Meep, on r2SCAN with the gap of G0W0 from r2SCAN run on Rb3Y2ScSe3S3 (C2/m, #12), gap: G0W0, wavelength: 193, period: 100, width: 30, height: 150 finished: 193 nm extinction ratio as a wire-grid polarizer = 31.5 dB, pass-axis transmittance of the wire grid at 193 nm = 30 %
r2SCAN run on CaPt3O7(0001) surface (R-3, #148) finished: valence band maximum below the vacuum level = 6.4 eV
r2SCAN run on InSiAsO6 (P312, #149), temperature: 500 finished: max. principal κL (500 K, BTE, r2SCAN) = 12.33 W/m·K, mean κ_lat at 500 K with no phonon–isotope scattering (r2SCAN phonon BTE) = 11.43 W/m·K, 4-phonon to total scattering rate ratio for heat-carrying modes (phonon BTE, r2SCAN, 500 K) = 5.3 %, r2SCAN BTE mean free path Λ50 at 50% thermal conductivity accumulation at 500 K = 34.0 nm, κ_lat along the a axis at 500 K from the phonon Boltzmann equation in r2SCAN = 12.33 W/m·K, b-axis κl at T = 500 K obtained by solving the BTE with the r²SCAN functional = 12.33 W/m·K
r2SCAN+rVV10 run on Cs2MgGeTe4(211) surface (I-42m, #121) finished: γ_surf = 0.3 J m⁻²
r2SCAN run on SrCu8Au4Zn (I4/mcm) finished: calculated density = 11.03 g/cm3, decomposition energy ΔEd (compound minus competing phases) = 57 meV/atom, cohesive energy of the solid = 3.61 eV atom⁻¹, Fermi-level density of states = 0.26 per eV per atom
HSE06, on the structure from r2SCAN, of the electrons alone, at long wavelengths run on BaRuO4 (P21/c) finished: refractive index anisotropy (Δn) = 0.103, refractive index n = 1.867
r2SCAN with the gap of HSE06, with independent particles run on LiScP2S6 (P-31c, #163) finished: largest principal static electronic refractive index n(0) = 2.52, WDD single-effective-oscillator energy Eo = 6.2 eV
anisotropic Eliashberg theory in r2SCAN run on ScBe2C2 (P-3m1), spin-orbit: if heavy finished: anisotropic Migdal–Eliashberg critical temperature Tc (r²SCAN, SOC-corrected where applicable) = 3.9 K
r2SCAN run on ZnIn3Pb3 (P4/nmm) finished: shear modulus G = 9 GPa, Young's modulus (Y) = 25 GPa
r2SCAN run on Tl2Zn3Se4 (Pmc2_1, #26) finished: formation energy per atom = -0.6 eV atom⁻¹
r2SCAN+rVV10 run on CsSm5Te8 (C2/m, #12) finished: calculated density = 5.84 g/cm3, decomposition energy ΔEd (compound minus competing phases) = 27 meV/atom
HSE06 run on Si3P4 (P2_1/m, #11) finished: calculated smallest direct band-gap energy Eg,dir = 1.47 eV